Simulation summary

1. CdIn₂GeN₄ (I4̄2m): PBEsol (remark: doubtful: the gap is so narrow that the bands may be crossed or inverted) theoretical lowest direct band-gap energy E_dir 0.115 eV
2. elemental fluorine (C2/m), under 1.5 GPa: DD-r2SCANH theoretical lowest direct band-gap energy E_dir 11.06 eV
3. Mo₂GaC (R3m): r²SCAN wavenumber of the lowest-lying optical phonon at the Brillouin zone centre (negative if imaginary) 116.5 cm^-1
4. Ti₄NiPd (P4/mmm): r²SCAN D(E) averaged from about 0.4 eV below to about 0.4 eV above EF 0.766 states/eV per atom
5. CsRb3Br3I (Amm2): r²SCAN mean Cs–neighbor distance (6 nearest neighbors) 3.653 angstrom
6. Te2P2Se (R-3m): rev-vdW-DF2 formation energy from the elements 0.09 eV per atom
7. Y₃Co₂Ga (P4/mmm), ε_biax = -1.5% in the (001) plane: r²SCAN unit-cell parameter a 3.399 angstrom, lattice parameter c 10.61 angstrom, D_calc 6.157 g/cm³, mean nearest-neighbour (NN) spacing 2.942 angstrom, shortest Y–neighbor distance in the first coordination shell 2.899 angstrom, distance from yttrium to the furthest atom in its first coordination sphere 3.399 angstrom
8. RbKS (P4/nmm): PBEsol directional harmonic mean hole mass ⟨1/mh*⟩⁻¹ 1.718 m_e, shear modulus (VRH average) 8.19 GPa, aggregate Young's modulus Y (VRH) 21.39 GPa, stiffness matrix element C11 31.52 GPa, stiffness matrix element C12 5.33 GPa